Computed values

Within CHGNet 0.3.0 (machine-learned potential), Mn (Fm3̄m, No. 225) (at 10 GPa) is found to have an enthalpy relative to the P63/mmc structure of 2.13 meV/atom.